NbFe2Al (Fm-3m, No. 225) (constrained to the NbRu2Al lattice) was studied in LDA (remark: doubtful: the gap is so narrow that the bands may be crossed or inverted), where its calculated VBM–CBM gap equals 0.11 eV.
CuAu-ordered AlGaAs2 (P-4m2) was studied in PBE, where its mixing enthalpy with respect to F-43m GaAs and F-43m AlAs equals 2.974 meV atom⁻¹.